Calculated properties

Compound	Symmetry	Method	Formation energy from the elements [eV per atom]	measured
rock-salt titanium nitride	-	PBEsol	-1.92	formation enthalpy -1.75 eV/atom (rock-salt (B1), 293 K)
ScSi3	Cmcm	r2SCAN	-0.32	-
BaMnCrO$_{6}$	No. 26	r2SCAN+U	-2.25	-
Ca$_{2}$FeRh$_{4}$B$_{4}$	No. 69	PBEsol	-0.54	-
Cu3PdSbSe5	P212121	r2SCAN+rVV10	-0.26	-
Li$_{5}$Mn$_{2}$CrTi$_{2}$O$_{10}$	No. 12	r2SCAN+U	-2.53	-
V$_{2}$NiCu	No. 139	r2SCAN	-0.03	-
Mn3Pd	P63/mmc	r2SCAN	-0.25	-
calcium sulfate	No. 82	r2SCAN	-2.25	CaSO4 (α): formation enthalpy -1425.2 kJ/mol (298 K)
Mn$_{3}$MoN$_{4}$	No. 123	r2SCAN	-0.36	-
ordered Mg$_{0.5}$Zn$_{0.5}$O	No. 156	r2SCAN	-2.25	-
rutile-type chromium dioxide	-	r2SCAN	-2.19	formation enthalpy -598 kJ/mol (298 K)
MgBeO$_{2}$	No. 33	r2SCAN	-2.87	-
ZrV$_{3}$O$_{9}$	No. 9	r2SCAN+U	-2.67	-
CoF4	P21/c	r2SCAN+U	-1.69	-
Tc2As3	P-1	HSE06	-0.41	-